a regular Si atom (as a self-trapping site) near the interface of amorphous SiO2 on amorphous InGaZnO4 (model 2) (at a depth of 5.5 Å in amorphous SiO2 from interface 1, 4-fold coordinated by O) was studied in HSE06 hybrid DFT (remark: one site in one model; shallow levels aren't counted), where its lowest-formation-energy charge state across the whole amorphous InGaZnO4 band gap equals 0.00 e.
Within r2SCAN meta-GGA, substitutional Sn on an Ga site near the amorphous HfO2/amorphous InGaZnO4 interface (at a depth of 6.2 Å in amorphous InGaZnO4 from interface 1, 4-fold coordinated by O) (remark: one site in one model; shallow levels aren't counted) is found to have a lowest-formation-energy charge state across the whole amorphous InGaZnO4 band gap of 1 e.